reaction MoCp(CO)2(NO)(g) + 1/12 N2H4(g) → Mo(s) + 5/6 CpH(g) + 17/6 CO(g) + 7/12 N2(g) + 1/6 H2O(g); CCSD(T) with measured sublimation enthalpies; enthalpy change of the reaction at 298 K: -0.43 eV
reaction 1/2 [ScCl3]2(g) + SiCl4(g) + 7/2 H2(g) → ScSi(s) + 7 HCl(g); CCSD(T) with measured sublimation enthalpies and rev-vdW-DF2's formation energy of the solid; enthalpy change of the reaction at 298 K: 6.53 eV